DFT results

| Compound | Space group | Case | Functional | Remark | Result |
|---|---|---|---|---|---|
| bimolecular gas-phase abstraction step SiH3 + WOCl4 → SiH3Cl + WOCl3 | - | - | ωB97X-D3(BJ) | - | q_Hirshfeld(W) in product 1 0.63 e; new Si–Cl bond length in the second product 2.05 Å; Mayer bond order of the new Si-Cl bond in the second product 1.13; Hirshfeld (stockholder) charge on the second product's Si atom 0.34 e |
| gas-phase reaction HfF → Hf + F | - | - | ωB97M(2)//PBE0-D3(BJ) | not checked against measurements; spin-orbit coupling is treated only roughly | bond strength as the dissociation enthalpy at T = 298 K 650.8 kJ/mol |
| scandium-doped Hf0.5Zr0.5O2, monoclinic P21/c polymorph, 12.5% cation-site substitution, 3.12% of O sites vacant as compensation | - | polar-phase (001) in-plane lattice, ε∥ = +2%, this phase in its lowest-energy epitaxial orientation, single quasirandom Hf14Zr14Sc4O62 supercell | DFT-PBEsol | not checked against measurements | smallest pseudocubic lattice constant 5.138 Å; intermediate pseudo-cubic cell parameter 5.140 Å; max(apc, bpc, cpc) 5.313 Å |
| Sc_Al substitutional defect in the Σ11(113)[1-10] STGB of AuCu3-type Al3Sc | - | on an Al site 2.6 Å from the boundary plane, one antisite atom per 1.11 nm² | DFT (r2SCAN) | not checked against measurements | impurity segregation energy with respect to a substitutional lattice site in bulk Al3Sc (negative if bound) -0.39 eV |
| polar orthorhombic (Pca21) Hf0.5Zr0.5O2 with Si on 6.25% of the cation sites | - | (001) film at -2% biaxial strain, one quasi-random Hf15Zr15Si2O64 cell | r2SCAN+rVV10 | - | Bader charge of Si (average) 3.30 e; Bader charge of Hf (average) 2.72 e; Bader charge of Zr (average) 2.69 e; Bader charge of O (average) -1.37 e |
| two-atom system of uncharged Ca and Ni in free space | - | lowest-energy electronic solution found, vs. two non-interacting atoms | scalar-relativistic CCSD(T) | not checked against measurements | E_int at R = 0.2 Å 10463.8 eV; E_int at R = 0.25 Å 6436.5 eV; E_int at R = 0.3 Å 4126.3 eV; E_int at R = 0.35 Å 2772.6 eV; E_int at R = 0.4 Å 1951.9 eV; E_int at R = 0.45 Å 1425.9 eV |
| gaseous TaCl5(NCMe)⁻ | - | doublet, anion of: (acetonitrile)pentachlorotantalum | ωB97X-D3(BJ) | - | maximum Hirshfeld net spin (α − β) at any one chlorine centre 0.07; Hirshfeld spin population on the acetonitrile ligand 0.08 |
| NH on Co(0001) | - | - | rev-vdW-DF2 | this method missed its lab check | formation energy referenced to gas-phase NH3 and H2 -0.36 eV |
| Ge | - | O at an interstitial site paired with substitutional S, +2 charge state, lattice parameters fixed at experimental values | DFT (r2SCAN) | such values missed their lab check; one k-point can split like atoms by about 0.3 eV | Ge 2p XPS binding energy shift from the pristine host (initial-state approximation, one atom 1.6 Å away from the defect center) 1.01 eV; initial-state contribution to the Ge 2p XPS binding-energy shift from the pristine crystal, averaged over 2 atoms 2.8 Å from the defect centre 1.26 eV; Ge 2p XPS binding energy shift from the pristine host (initial-state approximation, one atom 3.2 Å away from the defect center) 0.26 eV; Ge 2p XPS binding energy shift from the pristine host (initial-state approximation, one atom 3.5 Å away from the defect center) 0.42 eV; initial-state Ge 2p core-level shift (CLS, binding-energy scale) from the perfect lattice for one atom in the shell 3.6 Å from the defect center, ranked 3rd of the shell's 3 site classes by decreasing value 0.43 eV; mean initial-state Ge 2p binding energy shift from the pristine crystal for 2 atoms at 3.6 Å from the defect centre, 2nd highest in value of 3 inequivalent sets there 0.50 eV |
| Si | - | substitutional Au paired with substitutional Al, spin state with total moment 1 μB for defect charge +1 and 2 μB for defect charge 0 | hybrid DFT (HSE06) | the spin is unsure; such values missed their lab check | photoluminescence linewidth at 0 K for recombination of a conduction-band electron with the defect in charge state +1 0.09 eV; emission linewidth at 0 K for hole capture by the 0 charge state 0.05 eV |
| C54 TiSi2(001) with one adsorbed N atom per cell | - | 157 Å² surface cell, with a the shortest axis and c the longest | DFT (r2SCAN) | the bare face reconstructs in this cell | mean Si-N bond length between added atoms and substrate 1.75 Å; mean Ti-N bond length between added atoms and substrate 2.39 Å |
| gas-phase reaction S(OH) → S + OH | - | - | a collision-limit estimate on ωB97M(2)//PBE0-D3(BJ) | not checked against measurements | log10 of the upper limit to the high-pressure-limit rate constant (s⁻¹) at 200 °C -19.5; log10 of the upper limit to the high-pressure-limit rate constant (s⁻¹) at 300 °C -13.3; log10 of the upper limit to the high-pressure-limit rate constant (s⁻¹) at 400 °C -9.0 |
| Al | Fm-3m, No. 225 | Pd_Al at the (111) CTB, relative to the bulk site | RPBE on rescaled r2SCAN geometries (VASP) | not checked against measurements | segregation energy in a hexagonally stacked layer 0.0 Å from the fault centre 0.016 eV; site energy at 2.3 Å from the fault center (cubic stacking) 0.075 eV; site energy at 4.6 Å from the fault center (cubic stacking) -0.020 eV |
| freestanding ZrO2 membrane with (001) faces and 3 cation layers, derived from the polar oIII polymorph (Pca2_1) | - | polarization along c, per 27 Å² cell: 2 H2O on each side, 1 H⁺ removed from the positive side and added to the negative side | r2SCAN+rVV10 | not checked against measurements | mean M–(μ_1-H2O) distance on the P− side 2.29 Å; mean Bader charge of H2O ligands bound to 1 cation on the face at the negative end of the polarization -0.02 e |
| reaction Rh(cod)(Cp)* → Rh(cyclo[CH2CH2CHCHCH2CHCHCH])(Cp)* + H* on Rh(111) precovered with 10.2 H per nm² | - | 1.57 nm² cell, cod: 1,5-cyclooctadiene | RPBE//rev-vdW-DF2 | the reactant is unbound in this method, so this means little | activation energy from the adsorbed reactant 0.68 eV |
| Ge(110) surface covered with adsorbed hydrogen | - | reaction H* + H* → H2(g) (recombinative desorption) at two bonded surface atoms (Ge-H and Sn-H), 1.36 nm² simulation cell | HSE06-D3(BJ)//r2SCAN+rVV10 | r2SCAN+rVV10 missed its lab check on barriers; a higher saddle may lie on the way; the surface rearranged as it relaxed | Ea 1.98 eV; activation energy of the reverse reaction starting from the adsorbed products 1.05 eV |